ωB97M-V/SMD//B3LYP-D4 run on first intermediate on the reaction path for Ga–O cleavage by HF2⁻(aq) in Ga2O3 modeled as the GaCl2(H2O)-OGa(OH)2(H2O) cluster, 3 further explicit waters, etchant at 1 mol/L, a path on which the metal first binds the new group; at this point: with the bond whole and a new group other than water on the metal finished: WBI(Ga–O_leaving) = 0.38, intrinsic atomic orbital partial charge on the central gallium atom = 1.06 e, IAO partial charge of the leaving oxygen atom = -0.82 e, Ga-F WBO (newly formed bond) = 0.43
ωB97M-V/SMD//B3LYP-D4 run on first intermediate in the aqueous cleavage of the Ga-O bond of Ga(OH)2(H2O)-OSi(OH)3 (a cluster model of a silicate of Ga) by HF, 3 further explicit waters, etchant at 1 mol/L, a path on which the metal first binds the new group; at this point: with the bond whole and a new group other than water on the metal finished: WBI(Ga–O_leaving) = 0.65, intrinsic atomic orbital partial charge on the central gallium atom = 1.44 e, IAO partial charge of the leaving oxygen atom = -1.02 e, Ga-F WBO (newly formed bond) = 0.59
ωB97M-V/SMD//B3LYP-D4 run on TS2 of the aqueous GaCl2(H2O)-OGa(OH)2(H2O) + F⁻ reaction (Ga–O cleavage, cluster model of Ga2O3), 3 further explicit waters, etchant at 1 mol/L, a path on which the metal first binds the new group; at this point: Ga-O breaks finished: WBI(Ga–O_leaving) = 0.14, intrinsic atomic orbital partial charge on the central gallium atom = 1.08 e, IAO partial charge of the leaving oxygen atom = -0.83 e